Relaxed structures from a DFT study of the aqueous cleavage of the Si-O bond of Si(CH2CH2CF3)(OH)2-OSiH3 (a cluster model of a low-k film or a silane's monolayer) by HF with H3O⁺; 3 further explicit waters, its parts already together

They can include metastable forms and fragments. Learned potentials proposed many of the starting structures.

The reactants' complex (3 C, 4 F, 19 H, 7 O and 2 Si atoms, charge +1, singlet), relaxed in B3LYP-D4 in a continuum of water:
35
pbc="F F F"
O -0.255 1.895 -0.81
Si 0.482 0.819 0.221
O -0.221 -0.622 -0.121
C 0.233 1.393 1.968
C 1.158 0.855 3.07
C 1.117 -0.64 3.267
F -0.135 -1.116 3.465
F 1.849 -1.024 4.338
F 1.614 -1.326 2.204
O 2.05 0.697 -0.172
Si 3.465 -0.134 -0.306
F -0.122 -0.645 -4.039
O -3.587 -0.12 -1.981
O -1.602 1.122 -2.9
O -2.798 -1.018 0.494
O 0.408 -2.094 -2.242
H -0.046 2.842 -0.766
H -1.165 -0.787 0.145
H 0.352 2.489 1.952
H -0.824 1.217 2.232
H 0.889 1.297 4.041
H 2.209 1.113 2.874
H 4.226 -0.028 0.96
H 4.246 0.467 -1.411
H 3.184 -1.558 -0.608
H 0.15 -1.312 -3.242
H -4.373 0.443 -1.897
H -1.027 0.452 -3.382
H -1.07 1.461 -2.109
H -2.439 0.617 -2.52
H -3.382 -0.437 -1.067
H -3.039 -1.935 0.705
H -3.106 -0.493 1.251
H 0.204 -1.582 -1.408
H 1.355 -2.308 -2.206

The products' complex (3 C, 4 F, 19 H, 7 O and 2 Si atoms, charge +1, singlet), relaxed in B3LYP-D4 in a continuum of water:
35
pbc="F F F"
O 0.507 -1.362 0.705
Si 1.2 -0.454 1.883
O 2.744 -0.152 1.488
C 0.213 1.036 2.385
C 0.37 2.33 1.572
C -0.126 2.254 0.151
F -1.429 1.898 0.063
F -0.011 3.445 -0.484
F 0.563 1.357 -0.598
O -2.082 -1.426 0.431
Si -3.272 -1.447 1.587
F 1.293 -1.379 3.209
O 1.54 -1.493 -1.662
O -0.125 -0.418 -3.328
O -2.58 -0.519 -1.987
O 3.537 0.085 -1.139
H -3.167 -1.101 -2.494
H 3.037 -0.015 0.556
H -0.85 0.753 2.456
H 0.525 1.262 3.418
H -0.192 3.148 2.048
H 1.423 2.644 1.518
H -2.595 -1.775 2.862
H -4.295 -2.476 1.275
H -3.934 -0.122 1.685
H -0.497 -1.403 0.626
H 1.096 -1.485 -0.744
H 0.897 -1.064 -2.329
H 2.35 -0.889 -1.575
H 0.111 0.501 -3.54
H -0.146 -0.88 -4.182
H -2.292 -1.099 -0.498
H -1.742 -0.486 -2.501
H 4.433 -0.241 -1.326
H 3.493 0.972 -1.533

An intermediate (3 C, 4 F, 19 H, 7 O and 2 Si atoms, charge +1, singlet), relaxed in B3LYP-D4 in a continuum of water:
35
pbc="F F F"
O 1.136 0.102 0.4
Si -0.655 0.842 0.745
O -0.806 0.903 -0.938
C -1.098 -0.736 1.65
C -1.988 -1.649 0.796
C -2.367 -2.931 1.494
F -3.058 -2.723 2.642
F -3.151 -3.718 0.716
F -1.291 -3.684 1.832
O 0.16 2.067 1.491
Si -0.234 3.525 2.15
F -2.189 1.565 0.955
O 2.334 0.499 -3.392
O 2.779 1.729 -0.978
O 1.163 -2.359 -0.816
O 0.236 -0.702 -2.644
H 1.761 0.692 -0.102
H -0.209 -0.047 -1.992
H -1.638 -0.445 2.565
H -0.193 -1.276 1.962
H -2.931 -1.154 0.519
H -1.489 -1.947 -0.138
H -1.158 3.358 3.298
H -0.86 4.412 1.14
H 1.027 4.141 2.625
H 1.083 -0.215 -3.007
H 0.575 -3.029 -0.43
H 2.569 1.028 -2.59
H 2.477 2.651 -0.92
H 2.194 1.143 -4.104
H 3.695 1.742 -0.655
H 1.192 -0.802 0.004
H 2.011 -2.806 -0.973
H -1.646 1.279 -1.244
H 0.567 -1.452 -2.063

An intermediate (3 C, 4 F, 19 H, 7 O and 2 Si atoms, charge +1, singlet), relaxed in B3LYP-D4 in a continuum of water:
35
pbc="F F F"
O 1.291 -0.373 -0.995
Si 0.072 -1.57 -0.742
O 0.54 -3.134 -0.464
C -1.67 -0.941 -0.491
C -1.778 0.557 -0.813
C -3.137 1.137 -0.514
F -3.466 1.055 0.801
F -4.139 0.525 -1.19
F -3.205 2.452 -0.837
O 0.485 -1.33 1.123
Si 1.58 -2.242 2.04
F -0.043 -1.755 -2.417
O -0.651 0.484 2.441
O 1.876 0.671 -3.248
O 0.385 2.789 1.416
O 2.387 1.068 0.717
H 1.753 0.22 -0.252
H 0.633 -3.69 -1.253
H -2.33 -1.512 -1.161
H -2.001 -1.133 0.539
H -1.579 0.755 -1.877
H -1.063 1.154 -0.23
H 1.816 -1.437 3.258
H 0.99 -3.546 2.402
H 2.828 -2.405 1.271
H -1.611 0.459 2.301
H -0.006 -0.56 1.638
H 0.562 3.542 2.004
H -0.356 1.365 2.104
H 2.469 0.116 -3.781
H 1.097 0.816 -3.81
H -0.094 3.16 0.657
H 1.733 1.765 0.974
H 1.497 -0.004 -1.931
H 3.136 1.541 0.322

An intermediate (3 C, 4 F, 19 H, 7 O and 2 Si atoms, charge +1, singlet), relaxed in B3LYP-D4 in a continuum of water:
35
pbc="F F F"
O -1.651 -1.058 -0.6
Si -0.938 -0.764 0.892
O -1.885 -0.917 2.238
C 0.633 0.247 0.978
C 1.95 -0.507 0.773
C 3.155 0.397 0.808
F 4.307 -0.282 0.589
F 3.31 1.037 1.991
F 3.108 1.372 -0.141
O -1.921 1.071 0.789
Si -2.941 1.768 1.934
F -0.262 -2.309 0.943
O 1.026 0.852 -2.546
O 0.029 -1.489 -2.536
O -1.059 2.35 -1.352
O 1.313 -3.286 -1.212
H -2.314 -0.414 -0.891
H -1.818 -1.754 2.719
H 0.624 0.739 1.965
H 0.556 1.057 0.241
H 1.978 -1.01 -0.203
H 2.111 -1.273 1.545
H -4.179 0.974 2.053
H -3.25 3.121 1.416
H -2.243 1.868 3.232
H 0.831 -3.16 -0.37
H 0.322 1.399 -2.124
H -1.635 1.624 -0.002
H 1.795 0.935 -1.96
H -0.71 -1.356 -1.854
H 0.519 -0.575 -2.559
H -0.729 3.239 -1.142
H -1.763 2.493 -2.006
H 1.101 -4.189 -1.498
H 0.628 -2.202 -2.108

An intermediate (3 C, 4 F, 19 H, 7 O and 2 Si atoms, charge +1, singlet), relaxed in B3LYP-D4 in a continuum of water:
35
pbc="F F F"
O 0.252 1.067 -1.265
Si -1.044 1.054 -0.114
O -1.432 2.425 0.772
C -1.911 -0.595 0.152
C -2.937 -1.045 -0.888
C -3.534 -2.397 -0.589
F -4.41 -2.792 -1.547
F -4.22 -2.425 0.582
F -2.604 -3.382 -0.501
O 0.19 0.664 1.138
Si 0.615 1.518 2.487
F -2.086 1.579 -1.402
O 1.618 -1.37 0.698
O 3.888 -0.005 0.587
O 0.98 -1.682 -1.766
O 2.597 1.746 -0.859
H 1.578 1.438 -0.994
H -2.097 2.995 0.36
H -2.379 -0.533 1.15
H -1.123 -1.358 0.248
H -2.487 -1.123 -1.889
H -3.78 -0.344 -0.963
H 1.712 0.743 3.125
H -0.5 1.632 3.457
H 1.134 2.869 2.163
H 1.422 -1.612 -0.28
H 0.994 -0.551 0.905
H 1.722 -1.82 -2.377
H 2.544 -0.988 0.705
H 4.667 -0.382 0.144
H 4.205 0.328 1.444
H 0.732 -0.739 -1.864
H 3.107 1.086 -0.28
H -0.02 1.394 -2.138
H 2.605 2.608 -0.403
